DFT results

AM05 run on HfPdNiAl (space group P63mc) finished: density of states N(E) averaged over approximately EF ± 0.2 eV = 0.593 states/eV per atom
r2SCAN+rVV10 run on PbCd2SeTe2 (space group No. 156), keeping the PbGe2SeTe2 lattice finished: density of states N(E) averaged over approximately EF ± 0.2 eV = 0.094 states/eV per atom